rev-vdW-DF2 run on In2Al5As5Sb2 (space group Cm), Sn substituting for In (site 2 of 2), 1 in 6 (remark: doubtful: it includes the strain energy of another functional's geometry) finished: substitutional energy = 0.79 eV
HSE run on CuPdSr3 (space group P21/m), (100)-oriented surface, 14.1 Å film finished: E_vac − EF = 3.02 eV
HISS run on Mo2W3Ta2 (space group C2/m), neutral tantalum-site vacancy (VTa), 28-atom cell finished: mean density of states in a window of roughly ±0.4 eV centred on EF = 0.435 states/eV per atom
r²SCAN+SOC run on ordered In2.5Ga0.5S4 (space group I-4), neutral hydrogen in an interstitial position (H_{i}), 28-atom cell, from the pure elements (remark: doubtful: it includes the strain energy of another functional's geometry) finished: formation energy E_f = 0.45 eV
HISS+SOC run on BaPt4Al4, (101) film, about 8 Å thick (on the ordered crystal's own axes), with Ga for the outermost Al finished: E_vac − EF = 4.35 eV
GGA-PBEsol run on Mo3Ta2 (space group P4/mmm), (001)-oriented surface, 8.0 Å film finished: computed bandgap = 0.00 eV
HSE run on GaAlIn3P5 (space group Pm) (remark: doubtful: it includes the strain energy of another functional's geometry) finished: alloy formation enthalpy from the R3m parent compounds In3Al2P5 and In3Ga2P5 = 0.344 meV per atom
MACE-MPA-0 (machine-learned potential) run on CaSr2Ba3O6 (space group C2) finished: formation enthalpy = -2.71 eV atom⁻¹
MS0 run on InAgPdHf (space group F-43m), substitutional silicon impurity at the indium site (SiIn), 1 in 8 (remark: doubtful: it includes the strain energy of another functional's geometry) finished: substitutional energy = 0.70 eV
HSE run on WTaSe3Te (space group Imm2) finished: mean density of states in a window of roughly ±0.4 eV centred on EF = 0.348 states/eV per atom
HSE run on Ag3Te2 (space group P-421m), (001)-oriented surface, 5.1 Å film (remark: doubtful: it includes the strain energy of another functional's geometry) finished: γ_surf = 0.23 J/m²
GGA-PBEsol run on ZrMnFeP2 (space group I-4m2), Ti substituting for Zr, 1 in 5 finished: mean density of states in a window of roughly ±0.4 eV centred on EF = 0.689 states/eV per atom
DFT-LDA run on Ga2Ag3 (space group R-3) (remark: doubtful) finished: mean density of states in a window of roughly ±0.4 eV centred on EF = 0.263 states/eV per atom
vdW-DF-cx run on CsK2Br3 (space group P-3m1) finished: computed largest energy gap near the Fermi level = 4.425 eV, computed energy separation between the highest filled and lowest empty states = 4.425 eV
HSE run on HfAgGe2 (space group P4/nmm) finished: computed bandgap = 0.00 eV
rev-vdW-DF2 run on Lu2ZrO5 (space group Cmcm), (010) surface, 10.9 Å film finished: computed bandgap = 2.84 eV